First-principles data

Crystal  Symmetry  System  Method  Remark  Result
HfZrO$_4$  P$\bar{1}$, No. 2  silver replacing hafnium, ordered alloy  r2SCAN with HSE06 band edges  -  zero phonon line (hole capture at charge -3) 2.96 eV; relaxation energy (hole capture at charge -3) 0.92 eV; mean phonon energy (hole capture at charge -3) 57 meV; classical barrier to nonradiative capture (hole capture at charge -3) 1.13 eV; emission width at 300 K (hole capture at charge -3) 0.60 eV
interstitial Ni impurity in hydrogenated silicon carbonitride dielectric (amorphous SiCN:H, [H] = 21 at.%)  -  charge state +2, ground-state site in each structural model, averaged over models  DFT-r2SCAN  the glass is a bond-switching model; the guest binds to a flaw of the glass in some cells  Bader charge of Ni 0.21 e; net spin moment 0.0 μB